Calculated properties

O(2×2)/Ru(0001) surface with hcp-site O at 1/4 ML coverage, C atom (bonded to 3 H and N; C-N 1.47 Å; one of 3 alike) of intact adsorbed SiH2(NMe2)2, θ = 0.99 nm⁻² by PBEsol ΔSCF on r2SCAN+rVV10 geometries (remark: its lab check passed, but had no case like this; at best metastable, as a reacted form is lower; a bond of the surface opens) -> EB(C 1s) (EF = 0, calibrated to one experimental line) 284.75 eV
α-cristobalite SiO2(101) with 4.9 OCH3 per nm², surface C atom (bonded to 3 H, and to N of the adsorbate; 0.5 Å above the adsorbate-free surface's top heavy atom) beside reacted aniline (split into C7H9N (with CH3 from the slab, with no bond to the surface) and H (on O)), coverage 0.61 per nm² by r2SCAN ΔSCF on r2SCAN+rVV10 geometries (remark: its lab check passed, but had no case like this; other products may be lower) -> EB(C 1s) (adsorbate-free surface E_vac = 0, calibrated to one experimental line) 290.43 eV